the reaction Si2H6* → SiH3SiH2* + H* on Mo(110) precovered with 2.9 (CH3)3CN per nm², 1.75 nm² cell / rev-vdW-DF2 (remark: this method missed its lab check on clean surfaces' barriers; an adsorbed state may be short-lived; the saddle is mainly another motion than the bond's breaking) / Ea,rev (from separately adsorbed products) 2.97 eV